Simulation summary

DFT (PBEsol) run on AlNaSi (P4/nmm), Sn_Al center, substituted fraction x = 1/8 finished: N(E) within ~0.4 eV of E_F = 0.177 states/eV per atom
DFT (PBEsol) run on MoGeC2 (P3m1) finished: volume per atom = 12.3 A^3/atom
r2SCAN meta-GGA run on Hg7SeSTe5 (Cm) finished: alloy formation enthalpy from the Cm parent compounds Hg7S2Te5 and Hg7Se2Te5 = 0.066 meV per atom
rVV10 run on ZrPtSb2Br2 (Pm) finished: ΔH_f = -0.63 eV/atom
DFT-LDA run on WSSe (P-3m1) finished: direction-averaged hole mass m_h (harmonic mean) = 0.760 m0
DFT (PBEsol) run on MoNi4 (I4/m), (110) surface, 8.1 Å film finished: N(E) within ~0.2 eV of E_F = 1.312 states/eV per atom
DFT (PBEsol) run on Ti2SiGeO8 (Immm), Er_Ti center, substituted fraction x = 1/6 (remark: doubtful) finished: cell spin magnetic moment = 3.906 μ_B
LAK run on Mo3WN4 (P-3m1), C_i⁰ center, supercell size: 32 atoms finished: N(E) within ~0.4 eV of E_F = 0.362 states/eV per atom
LAK run on Cu2SrO2 (Fddd), Ag_Sr center, substituted fraction x = 1/6 (remark: doubtful: it includes the strain energy of another functional's geometry) finished: substitution energy E_sub = 4.97 eV
DFT-LDA run on SnVSe4 (P2/m), 2D sheet, layer number N = 1 finished: net spin moment = 0.15 μB/atom
DFT (PBEsol) run on Nb2CN (P-3m1) finished: N(E) within ~0.2 eV of E_F = 0.426 states/eV per atom, average band velocity magnitude at E_F = 4.568 10⁵ m/s
BLYP run on PbAg, (110)-oriented slab, approx. thickness 13 Å, Hg instead of the outermost Ag finished: N(E) within ~0.2 eV of E_F = 0.506 states/eV per atom
DFT (PBE) run on TiHfB2(100) surface (Pmn21), 7.8 Å thick film finished: N(E) within ~0.2 eV of E_F = 0.572 states/eV per atom
DFT-LDA run on AlCo2Nb(110) surface (P4/mmm), 3.9 Å thick film finished: workfunction = 4.08 eV
DFT (PBEsol) run on α-tungsten(111) surface, 10.9 Å thick film finished: workfunction = 4.25 eV [expt.: work function = 4.47 eV (single crystal, (111) face, clean surface)]
rev-vdW-DF2 run on PbHgLa2Si2 (Imm2) finished: N(E) within ~0.2 eV of E_F = 0.390 states/eV per atom
revPBE+D3(BJ) run on LuLaCO(11-20) surface (R3m), 5.3 Å thick film finished: conduction band minimum below the vacuum level = 2.11 eV
DFT-LDA run on Sb2TeS2, 2D sheet finished: computed band-gap energy = 0.62 eV
r²SCAN+rVV10 run on SnSb2Te4 (R-3m), 2D sheet, 2 layers thick finished: direction-averaged hole mass m_h (harmonic mean) = 0.527 m0
DFT (PBE) run on Hf2ZrS5Se (Cm), sheet, 1 layer finished: conduction band minimum below the vacuum level = 5.30 eV
DFT (PBEsol) run on AlGaAs2 (Cm), v_As⁰ center (site 2 of 6), supercell size: 36 atoms finished: computed highest occupied to lowest unoccupied eigenvalue gap = 0.000 eV
HSE06@PBE run on AlInN2(11-20) surface (P3m1), 5.0 Å thick film finished: VBM depth below vacuum = 5.94 eV
MACE-MPA-0+D3(BJ) (machine-learned potential) run on BiSbO4 (bismuth antimonate) (Cmmm), (010) slab, 11.2 Å thick film finished: E_surf = 0.64 J/m^2
r2SCAN meta-GGA run on cubic barium stannate, Au_Ba center, Au doping level: 25% finished: cell spin magnetic moment = 1 μ_B, largest atomic spin magnetic moment = 0.474 μ_B